Relaxed structures from a DFT study of a free-standing 0.78 nm thick (111) film of OsAl (Pm-3m); 9 atomic layers, both faces Al-terminated

They can include metastable forms, forms that only their symmetry keeps from distorting, and reference structures, such as a clean host or a free molecule. Many lattices were held, and may come from another functional.

A film (5 Al and 4 Os atoms), relaxed in PBEsol:
9
Lattice="4.2392 0 0 2.1196 3.6713 0 0 0 21.9" pbc="T T F"
Al 2.12 1.224 7.617
Os 4.239 2.448 8.389
Al 0 0 9.12
Os 2.12 1.224 10.209
Al 4.239 2.448 10.95
Os 0 0 11.691
Al 2.12 1.224 12.78
Os 4.239 2.448 13.511
Al 0 0 14.283

A film (5 Al and 4 Os atoms), relaxed in r2SCAN:
9
Lattice="4.2392 0 0 2.1196 3.6713 0 0 0 21.9" pbc="T T F"
Al 2.12 1.224 7.643
Os 4.239 2.448 8.358
Al 0 0 9.144
Os 2.12 1.224 10.197
Al 4.239 2.448 10.95
Os 0 0 11.703
Al 2.12 1.224 12.756
Os 4.239 2.448 13.542
Al 0 0 14.257
